formula & symmetry & system & theory & remark & result \\
\hline
Al3Cu2 & #164 & unsupported 0.61-nm-thick nanosheet with (11-20) faces, made, number of atomic layers N = 3 & r²SCAN & - & relaxed interlayer spacing (layers 1 and 2 from the top) 2.084 Å; relaxed interlayer spacing (layers 2 and 3 from the top) 2.084 Å \\
niobium arsenide & #109 & unsupported 0.69-nm-thick nanosheet with (100) faces, made, 4 atomic planes, ordered array of 2.4 O adatoms per nm² on the upper surface, at 300 K, current flow in the [010] direction & PBEsol on rescaled r2SCAN geometries & not checked against measurements; a slightly lower magnetic state may exist; for the clean film: a slightly lower magnetic state may exist & ratio to the clean film's ballistic conductance (along the same crystal direction) 0.666 \\